According to rev-vdW-DF2, SiH adsorbed on Ru(0001) with an O precoverage of 11.8 nm⁻² (simulation cell of 1.02 nm² in the surface plane) (remark: this method missed its lab check on clean surfaces) has a formation energy (against SiH4(g) and H2(g)) of -0.65 eV and a change in adsorption energy from the clean surface (positive if weaker) of 0.99 eV.
According to RPBE on r2SCAN geometries, a single Ta vacancy in amorphous Ru50Ta50 (averaged over sites) (remark: not checked against measurements; a learned potential made the glass; only 2 sites gave a value; sites were chosen for an easy hop of the host's atom) has a formation energy (against bulk Ta) of 2.71 eV.
At the HISS level, interstitial H near the interface of SiO2 on Si0.75Ge0.25(110) strained to Si (0.6 Å into the Si0.75Ge0.25 from interface 2, bonded to 1 O at charge +1, bonded to 1 Si at charge -1, Fermi level at the VBM of Si0.75Ge0.25, against H2 molecules) (remark: one site in one model; its depth differs with its charge; not checked against measurements) shows a formation energy (charge +1) of 0.45 eV.
According to RPBE//rev-vdW-DF2, AlBrI3 adsorbed on Al-terminated Al3Ta(110) (remark: the same calculation in rev-vdW-DF2 missed its lab check; a bond is so stretched that an adsorbate may be little more than its pieces; some starts fell apart, so it may be short-lived) has a formation energy (against Al(s), HBr(g), HI(g) and H2(g)) of -4.85 eV.
At the HISS level, an O vacancy near the interface of an amorphous HfO2 layer on a MoS2 monolayer (3.1 Å inside amorphous HfO2 from interface 1, site coordinated by 3 Hf, Fermi level at the valence band maximum of single-layer MoS2, relative to O2 molecules) (remark: one site in one model; a lower structure may be missing; not checked against measurements) shows a formation energy (charge +2) of 1.04 eV.
At the RPBE//rev-vdW-DF2 level, Al(C2H5)(hfac) adsorbed on Al-terminated θ-CuAl2(001) (hfac: hexafluoroacetylacetonate) (remark: the same calculation in rev-vdW-DF2 missed its lab check) shows a formation energy (against Al(s), CH4(g), H2O(g), HF(g) and H2(g)) of 10.53 eV.
At the HSE06 level, Cl_i defect in amorphous In-Zn oxide, cation ratio In:Zn = 1:3 (at a site where it rests at charge -1 as a chloride ion, with Cl bonded to Zn at 2.40 Å, Zn at 2.40 Å, Zn at 2.41 Å, Zn at 2.61 Å, Fermi level at the conduction band minimum, against ½Cl2) (remark: a learned potential made the glass; not checked against measurements; one site in one model) shows a formation energy (charge -1) of -0.18 eV.
According to RPBE//rev-vdW-DF2, Al/Sc-terminated Al3Sc(111) with adsorbed Al(CH3)2 (remark: the same calculation in rev-vdW-DF2 missed its lab check) has a formation energy (against Al(s), CH4(g) and H2(g)) of 0.91 eV.
At the RPBE//rev-vdW-DF2 level, N(CH3)2 adsorbed on Rh(111) with an N precoverage of 6.0 nm⁻² (simulation cell of 1.01 nm² in the surface plane) (remark: the same calculation in rev-vdW-DF2 missed its lab check on clean surfaces; the layer has a lower arrangement that the search missed) shows a formation energy (against CH4(g), NH3(g) and H2(g)) of 3.05 eV and a change in adsorption energy from the clean surface (positive if weaker) of 0.54 eV.
At the r2SCAN+rVV10//rev-vdW-DF2 level, CH3NN(ads) on Pt(111) (remark: the same calculation in rev-vdW-DF2 missed its lab check) shows a formation energy (against CH4(g), NH3(g) and H2(g)) of 2.46 eV.
At the DD-PBE0 level, N-doped amorphous In-Ga-O (one N_O, In:Ga = 2:1) (Fermi level at the conduction band edge, reference states ½N2 and ½O2, oxygen site with original nearest neighbors Ga (1.83 Å) and In (2.03, 2.11 Å)) (remark: a learned potential made the glass; not checked against measurements, and a related check on crystals missed; a single hole may be bound too weakly; one site in one model) shows a formation energy (charge 0) of 4.78 eV.
According to rev-vdW-DF2, Co/Si-terminated CoSi(100) with adsorbed SiH3SiH2 (remark: this method missed its lab check) has a formation energy (against SiH4(g) and H2(g)) of -2.43 eV.
At the r2SCAN level, F at an interstitial site in low-density amorphous InGaZnO4, ρ = 4.75 g cm⁻³ (site where it relaxes to a fluoride ion in the -1 charge state, F coordinated to Zn (2.02 Å) and In (2.17 Å), Fermi level at the CBM, relative to ½F2) (remark: a learned potential made the glass; not checked against measurements; one site in one model) shows a formation energy (charge -1) of -3.61 eV.
At the HSE06 level, amorphous Ga2O3 with one O atom replaced by N (O site, originally CN = 3 with r(O–Ga) = 1.82, 1.91, 1.95 Å, E_C − E_F = 0, w.r.t. ½N2 and ½O2) (remark: a learned potential made the glass; not checked against measurements, and a related check on crystals missed; a single hole may be bound too weakly; one site in one model) shows a formation energy (charge 0) of 4.90 eV.
At the rev-vdW-DF2 level, CH3CH2CH2CH2 adsorbed on Al-terminated γ-TiAl(110) (remark: this method missed its lab check) shows a formation energy (against CH4(g) and H2(g)) of 2.39 eV.
At the optB88-vdW//rev-vdW-DF2 level, CH3NHCCH2 adsorbed on Co(0001) (remark: the same calculation in rev-vdW-DF2 missed its lab check) shows a formation energy (against CH4(g), NH3(g) and H2(g)) of 2.67 eV.
According to HSE06, missing O atom near the interface of a HfSiO4 film on Si(001) (5.7 Å into the amorphous HfSiO4 from interface 2, the lower (001) face of Si against HfSiO4, at a site bonded to 2 Si, Fermi level at the VBM of Si, against O2 molecules) (remark: one site in one model; not checked against measurements) has a formation energy (charge +1) of 5.67 eV and a formation energy (charge 0) of 4.82 eV.
At the RPBE//rev-vdW-DF2 level, SiClOCH(CH2N(CH3)2)(CH3)/δ-Ni2Si(100) (Ni-terminated, cell axes b < a < c) (remark: the same calculation in rev-vdW-DF2 missed its lab check) shows a formation energy (against CH4(g), NH3(g), H2O(g), SiH4(g), HCl(g) and H2(g)) of 3.51 eV.
According to r2SCAN+rVV10//rev-vdW-DF2, Mo((CH3)3CN)2(CH3NCH2)(N(CH3)2) adsorbed on Mo(110) (remark: the same calculation in rev-vdW-DF2 missed its lab check) has a formation energy (against Mo(s), CH4(g), NH3(g) and H2(g)) of 6.57 eV.
According to HSE06, N_O in amorphous In-Ga-Zn-O (In:Ga:Zn = 1:3:2) (O site with Ga–O = 1.82 Å and Zn–O = 1.99, 2.00, 2.02 Å before defect formation, E_F = E_CBM, chemical potentials from ½N2 and ½O2) (remark: a learned potential made the glass; not checked against measurements, and a related check on crystals missed; one site in one model) has a formation energy (charge +1) of 6.10 eV and a formation energy (charge -1) of 3.61 eV.
According to HISS, F on O's site in amorphous In-Ga-Zn oxide (In:Ga:Zn = 1:2:1) (at an O site originally bonded to Ga at 1.84 Å, Ga at 1.87 Å, Zn at 2.33 Å, Fermi level at the conduction band minimum, against ½F2 and ½O2) (remark: a learned potential made the glass; not checked against measurements; one site in one model) has a formation energy (charge +1) of -0.80 eV.
According to r2SCAN+rVV10//rev-vdW-DF2, Co/Si-terminated CoSi2(110) with adsorbed Co(CO)3 (remark: the same calculation in rev-vdW-DF2 missed its lab check) has a formation energy (against Co(s), CH4(g), H2O(g) and H2(g)) of 4.51 eV.
At the RPBE//rev-vdW-DF2 level, a SiH3SiH2SiH2 surface species on tetragonal MoSi2(110) with Mo and Si in the outermost layer (remark: the same calculation in rev-vdW-DF2 missed its lab check; a bond is so stretched that an adsorbate may be little more than its pieces) shows a formation energy (against SiH4(g) and H2(g)) of -1.58 eV.
According to HSE06, the C interstitial at SiO2/4H-SiC interfaces on the two polar faces (3.3 Å into the amorphous SiO2 from interface 1, the Si face, (0001), of 4H-SiC against SiO2, bonded to 1 O + 1 Si at charge +2, bonded to 1 O + 2 Si at charge -2, Fermi level at the VBM of 4H-SiC, against graphite) (remark: one site in one model; not checked against measurements) has a formation energy (charge +1) of 4.12 eV.
At the r2SCAN+rVV10//rev-vdW-DF2 level, Ti(CH3NCH2)(N(CH3)2)Cl2 adsorbed on Si-terminated C54-TiSi2(111) (remark: the same calculation in rev-vdW-DF2 missed its lab check) shows a formation energy (against Ti(s), CH4(g), NH3(g), HCl(g) and H2(g)) of -0.68 eV.
At the rev-vdW-DF2 level, CH3N adsorbed on Al/Co-terminated CoAl(110) (remark: this method missed its lab check) shows a formation energy (against CH4(g), NH3(g) and H2(g)) of 0.24 eV.
According to r2SCAN, N_O in amorphous In-Ga-Zn-O (In:Ga:Zn = 3:1:2) (on a threefold O site with Zn (1.93, 1.94 Å) and In (2.05 Å) neighbors in the defect-free host, Fermi energy at the conduction band edge, with respect to ½N2 and ½O2) (remark: a learned potential made the glass; not checked against measurements, and a related check on crystals missed; one site in one model) has a formation energy (charge +1) of 5.27 eV and a formation energy (charge -1) of 4.41 eV.
At the optB88-vdW//rev-vdW-DF2 level, CH on the silicon-terminated PtSi(011) surface, Miller index referred to axes b < a < c (remark: the same calculation in rev-vdW-DF2 missed its lab check; the surface itself rearranges) shows a formation energy (against CH4(g) and H2(g)) of 2.01 eV.
At the r2SCAN level, F_O in amorphous In-Ga-Zn-O (In:Ga:Zn = 1:1:2) (O site, originally CN = 4 with r(O–Zn) = 1.97, 2.07 Å and r(O–In) = 2.13, 2.29 Å, E_C − E_F = 0, w.r.t. ½F2 and ½O2) (remark: a learned potential made the glass; not checked against measurements; one site in one model) shows a formation energy (charge +1) of -1.11 eV.
According to rev-vdW-DF2, HCOO adsorbed on Ni(111) (remark: this method missed its lab check) has a formation energy (against H2O(g), CH4(g) and H2(g)) of 1.13 eV.
According to r2SCAN, N_O in amorphous In-Ga-Zn-O (In:Ga:Zn = 5:1:3) (Fermi level at the conduction band edge, reference states ½N2 and ½O2, oxygen site with original nearest neighbors Zn (1.99 Å) and In (2.05, 2.09 Å)) (remark: a learned potential made the glass; not checked against measurements, and a related check on crystals missed; a single hole may be bound too weakly; one site in one model) has a formation energy (charge 0) of 4.46 eV.
At the r2SCAN level, N on O's site in amorphous In-Zn oxide (In:Zn = 1:1) (at an O site originally bonded to In at 2.08 Å, In at 2.12 Å, In at 2.15 Å, Fermi level at the conduction band minimum, against ½N2 and ½O2) (remark: a learned potential made the glass; not checked against measurements, and a related check on crystals missed; one site in one model; may include the glass's own relaxation) shows a formation energy (charge -1) of 4.31 eV.